Calculated properties

Calculations on gaseous MoH(C6H6)Cl(CO)2 with ωB97X-D3(BJ) yield a total dipole moment of 6.84 D. With HSE06 ΔSCF on r2SCAN+rVV10 geometries, we obtain for a surface Hf atom (bonded to 4 O and 2 F, and to F of the adsorbate; 0.9 Å below the adsorbate-free surface's top heavy atom) beside intact adsorbed SiF4 on fluorinated monoclinic HfO2(001), with 7.6 bridging F per nm² (coverage 0.95 per nm²) (remark: its lab check passed, but had no case like this; one of several forms of this termination; the surface is metastable, as it has a lower form; at best metastable, as a reacted form is lower; less sure for a transition metal in a compound) a Hf 4f7/2 BE shift from the substrate signal of 0.42 eV. With harmonic transition-state theory on optB88-vdW//rev-vdW-DF2, we obtain for the reaction ScCp2Cl* → ScCpCl* + (Cp)* on Al/Sc-terminated Al3Sc(111) precovered with 5.4 C2H5 per nm² (2.03 nm² cell) (remark: the same calculation in rev-vdW-DF2 missed its lab check on clean surfaces' barriers; the layer rearranges into a higher form than its reference, and a lower one may exist; may be too fast, as any rise to the separated fragments isn't counted; DFT didn't follow the whole path) a log10 of the forward rate constant in s⁻¹ at 200 °C of -16.1, a log10 of the forward rate constant in s⁻¹ at 300 °C of -11.1, a log10 of the forward rate constant in s⁻¹ at 400 °C of -7.5 and a log10 of the probability of reaction per impinging gas molecule at 300 °C, provided the layer does not block it of -21.3. Calculations on the etch step HF(g) → F (on 1 Ti) + H (on 1 O), with the surface's Ti-O parted (HF splitting its H-F bond, starting over Ti and O) on bare anatase TiO$_{2}$(001) surface (1.28 nm² cell) with RPBE//r2SCAN+rVV10 (remark: not checked against measurements; the surface is metastable, as it has a lower form) yield a ΔE from the separated reactants to the product of -2.16 eV. Calculations on a Ga atom (bonded to 4 O; 3.38 Å from the defect) at an O vacancy (charge 0; the missing O was bonded to 3 Ga; nearest metals Ga at 1.5 Å, Ga at 1.5 Å, Ga at 2.4 Å, Ga at 3.0 Å and Ga at 3.0 Å) in amorphous In-Ga mixed oxide with a molar In-to-Ga ratio of 1:2 with HSE06 on r2SCAN geometries (remark: such values missed their lab check; a learned potential made the glass) yield a ⁷¹Ga quadrupolar coupling constant C_Q of -25.9 MHz. With RPBE on rescaled r2SCAN geometries, we obtain for Ar at a vacancy trap on the O sublattice of RuO$_{2}$ (ruthenia) (P4$_{2}$/mnm, No. 136) (remark: not checked against measurements; run without spin, though r2SCAN would give the crystal moments; the small cell strains the interstitial, raising its energy) a common logarithm of the vacancy content per matrix atom that puts half of the Ar in Ar–vacancy complexes at 100 °C of -62.9, a common logarithm of the vacancy content per matrix atom that puts half of the Ar in Ar–vacancy complexes at 400 °C of -34.9 and a common logarithm of the vacancy content per matrix atom that puts half of the Ar in Ar–vacancy complexes at 800 °C of -21.9. With harmonic transition-state theory on r2SCAN+rVV10//rev-vdW-DF2, we obtain for the reaction Ru(CH2CHCHCH2)(PhEt)* → Ru(CH2CHCHCH)(PhEt)* + H* on Ru(10-15) precovered with 5.9 NH per nm² (1.69 nm² cell, PhEt: ethylbenzene) (remark: the same calculation in rev-vdW-DF2 missed its lab check on clean surfaces' barriers; the layer rearranges into a higher form than its reference, and a lower one may exist; the search may have missed a lower arrangement of the layer; may be too fast, as any rise to the separated fragments isn't counted) a log10 of the forward rate constant in s⁻¹ at 200 °C of 6.1, a log10 of the forward rate constant in s⁻¹ at 300 °C of 7.3, a log10 of the forward rate constant in s⁻¹ at 400 °C of 8.1 and a log10 of the probability of reaction per impinging gas molecule at 300 °C, provided the layer does not block it of 0.0. With optB86b-vdW, we obtain for a 6-layer WSe$_{2}$ film with stacking AbA BcB CaC BcB AbA BcB, lettered from the bottom (sites lettered from the bottom, anions in capitals) (remark: not checked against measurements) an absolute VBM position (referenced to the vacuum above) of -5.028 eV and a conduction band edge E$_{c}$ relative to the vacuum level on the upper side of -3.975 eV. With DFT-HSE06, we obtain for Si on Zr's site next to Ti on Zr's site in monoclinic ZrO2 (P21/c) (charge -1, spin 1/2, about C1 symmetry, nucleus: O with 1 Ti at 2.12 Å and 3 Zr at 2.14 to 2.26 Å, 2.12 Å from the atom with the most spin) a ¹⁷O A$_{iso}$ of 2.64 MHz, an anisotropic ¹⁷O hyperfine coupling constant b (A∥ = a + 2b) of -2.18 MHz, an oxygen-17 quadrupole coupling constant (QCC) of -0.82 MHz, a η of 0.37, a Voronoi atomic spin population ρ of 0.015 electrons and a net p-electron spin within the atom's projector augmented-wave sphere of 0.001 electrons. With r2SCAN+rVV10, we obtain for the reaction La-O + NH3 → La-NH2 + H-O of one molecule with one La-O bond in non-crystalline La$_{2}$Hf$_{2}$O$_{7}$ (at one 2.41 Å bond picked for a low transition state and for a low product, with the attacked La bonded to 6 O, and the leaving O to 1 Hf and 2 La at angles of 86° and 117° to the bond, with the molecule beside it, before it reacts) (remark: a learned potential made the glass; other bonds change too) a La(attacked)–O(leaving) distance of 2.60 Å, a d(La–N) between the attacked atom and the N from the molecule of 2.86 Å, a distance of the transferred hydrogen atom from the molecule's nitrogen atom of 1.03 Å and an internuclear distance r from the migrating H to the leaving-group O of 1.88 Å. Calculations on the reaction Ru(chd)(CO)3* → Ru(cyclo[CH2CHCHCHCHCH])(CO)3* + H* on Al-terminated RuAl(100) precovered with 14.9 Al per nm² (1.61 nm² cell, chd: 1,3-cyclohexadiene) with RPBE//rev-vdW-DF2 (remark: the surface itself rearranges; the layer is metastable; the reactant is unbound in this method, so this means little) yield a transition-state energy relative to the adsorbed reactant of 1.77 eV. Calculations on Ge–Si bond cleavage in GeH(OH)$_{2}$-SiH$_{3}$ (SiGe cluster model) by HF$_{2}$⁻ and NH$_{4}$⁺ in aqueous solution (3 further explicit waters, etchant at 1 mol/L, its parts already together, associative path) with r2SCAN-D4/SMD//B3LYP-D4 (remark: this method missed its lab check; no saddle was found, so a constrained structure stands in for it) yield a relative Gibbs energy of TS1 (Ge-F formation, 25 °C, separated reactants taken as zero) of 49.7 kJ mol⁻¹. With binary-encounter-Bethe (BEB) theory on Hartree-Fock orbitals with an ωB97M-V threshold, we obtain for gaseous GaCl(NMe2) (name: chloro(dimethylamido)gallium) (remark: not checked against measurements) a total electron-impact ionization cross section at 10 eV of 0.339 Å², a total electron-impact ionization cross section at 12 eV of 0.859 Å² and a total electron-impact ionization cross section at 15 eV of 2.26 Å². With optB86b-vdW on r2SCAN geometries, we obtain for vacancy-assisted In migration in RhSi (rhodium monosilicide) (Pnma, No. 62) (on Si's site, paired with a vacancy of Si, axes b < a < c) (remark: not checked against measurements; activation energies built on it missed their lab check) an energy barrier for migration parallel to [010] of 1.28 eV, an upper-bound activation energy for migration in three dimensions of 2.42 eV and a peak energy of the highest impurity–vacancy exchange step, measured from the most strongly bound impurity–vacancy pair of 0.63 eV. With RPBE//rev-vdW-DF2, we obtain for SiH$_{3}$Cl adsorbed on a Ni/Si-terminated NiSi(111) slab already carrying 1.9 dmap per nm² (1.54 nm² cell, dmap: 1-dimethylamino-2-propoxide) (remark: the same calculation in rev-vdW-DF2 missed its lab check on clean surfaces; the layer has a lower arrangement that the search missed) an energy of adsorption (negative = exothermic) of 0.40 eV. Calculations on gaseous La(OEt)3 (name: triethoxolanthanum) with PBE0-D3(BJ)//ωB97X-D3(BJ) (remark: not checked against measurements) yield a vertical ionization potential of 8.42 eV, an IE_ad of 7.92 eV, a vertical electron affinity (VEA) of 0.43 eV, an EA (adiabatic) of 0.51 eV and an anion VDE of 0.64 eV. With DFT-r2SCAN, we obtain for the V$_{Ga}$–N$_{P}$ pair in zincblende gallium monophosphide (charge -1, C3v symmetry, local vibrational mode: the highest of 2, 2-fold degenerate) (remark: the cell may be too small) a fractional contribution of the defect's nitrogen atom to the kinetic energy of the mode of 0.92, a largest single-atom fractional contribution to the mode kinetic energy among the 3 Ga neighbors 1.93 Å away from the N of the defect of 0.03, a 2nd highest kinetic energy distribution (KED) fraction among the 3 gallium atoms 1.93 Å from the defect's nitrogen of 0.03 and a kinetic energy fraction of the mode localised on the 3rd largest contributor of the 3 Ga neighbours at 1.93 Å from the defect N of 0.03. With RPBE on r2SCAN geometries, we obtain for Mn on C's site in HfC (Fm-3m) (rich limits set by the pure elements or spontaneous vacancies, ignoring other compounds) (remark: not checked against measurements) a solution energy of Mn under Hf-rich conditions, relative to bulk Mn of 5.11 eV and a solution energy of Mn under C-rich conditions, relative to bulk Mn of 6.23 eV. With r2SCAN + T-matrix and Boltzmann transport, we obtain for the point defect Al$_{i}$ in zincblende gallium(III) antimonide (charge +1, no free-carrier scattering) (remark: this method missed its lab check on dopants that give free carriers; the defect's scattering is probably a little low) a lattice thermal conductivity at room temperature for a defect concentration of 1 × 10¹⁷ cm⁻³ of 36.2 W/(m·K), a 300 K lattice thermal conductivity at a defect density of 1E18 cm-3 of 35.8 W/(m·K), a k$_{L}$ (300 K, defect conc. 1e19 cm⁻³) of 32.4 W/(m·K), a phononic thermal conductivity at room temperature with 1 × 10²⁰ defects per cubic centimeter of 20.7 W/(m·K) and a lattice thermal conductivity at room temperature for a defect concentration of 1 × 10²¹ cm⁻³ of 8.59 W/(m·K). With LAK on r2SCAN geometries, we obtain for an O atom (bonded to 1 In, 1 Ga and 1 Zn; 3.86 Å from the defect) at an O vacancy (charge +2; the missing O was bonded to 1 In and 2 Ga; nearest metals Ga at 1.7 Å, Ga at 2.2 Å, In at 2.3 Å, Zn at 3.1 Å and In at 3.3 Å) in amorphous phase of In-Ga-Zn-O with 2:1:1 cation stoichiometry (remark: such values missed their lab check; a learned potential made the glass; includes a lasting rearrangement of the glass) a NQCC C_Q for ¹⁷O of 4.04 MHz. Calculations on the point defect N$_{O}$ in hafnon (hafnium(IV) silicate) (net spin 1 μB at charge 0 and 0 μB at charge -1) with HSE06 + one-dimensional multiphonon theory (remark: from an extrapolated curve; other routes probably dominate; such values missed their lab check badly, and real capture can be far faster) yield a direct MPE hole capture cross section at room temperature (initial charge -1) of 4.3e-17 cm², a direct MPE hole capture cross section at 150 K (initial charge -1) of 1.9e-17 cm², a direct MPE hole capture cross section at 450 K (initial charge -1) of 1.2e-16 cm², a hole capture coefficient C$_{p}$ at room temperature by direct multiphonon capture, initial charge state -1 of 2.6e-10 cm³/s and a thermal activation energy of σ$_{p}$ near 300 K, hole capture by the defect in charge state -1 of 0.06 eV. Calculations on the band of the rock of NH2 bonded to two Si (one mode per cell) at the reacting site after the step N-MoF5* + N2H4 → N-MoF4(NHNH2)* + HF (earlier: MoF6 binds at N-H and loses F as HF; one surface proton had also moved) on β-Si$_{3}$N$_{4}$(0001) with NH$_{2}$ and NH coverages of 6.0 and 6.0 nm⁻² (1.5 nm² cell) with r2SCAN+rVV10 (remark: such values missed their lab check in r2SCAN+rVV10; the product may have lower forms; less sure, as it couples to atoms that were held) yield a harm. freq. of 747 cm⁻¹. With LAK on r2SCAN geometries, we obtain for an O atom (bonded to 2 Ga and 1 Zn; 2.35 Å from the defect) at an O vacancy with one H 3.3 Å away (charge -1; as H on metal; the missing O was bonded to 2 Ga and 1 Zn; the metals nearest to the vacant site are In at 1.5 Å, Ga at 1.8 Å, Zn at 2.1 Å, In at 3.2 Å and Ga at 3.3 Å) in amorphous phase of In-Ga-Zn-O with 1:2:1 cation stoichiometry (remark: such values missed their lab check; a learned potential made the glass; metals trap two of the electrons, and in HSE06 such forms are almost never as stable as charge +1) a NQCC C_Q for ¹⁷O of 5.04 MHz. Calculations on a Si atom (bonded to 1 O at 1.66 Å and 3 Si at 2.41 to 2.47 Å; 1.4 Å from the defect's centre; 0.6 Å into the Si from the interface) at an O vacancy (charge 0; 0.1 Å into the Si from the interface) in a stack of Si$_{2}$N$_{2}$O/Si(001) interface with r2SCAN ΔSCF on HSE06 geometries (remark: atoms' shifts narrowly missed their lab check; one small model of the interface; the frozen core made Si's shifts 12% too large in test molecules) yield a binding-energy shift of the Si 2p photoemission line from its mean position in the defect-free Si interior of 1.54 eV.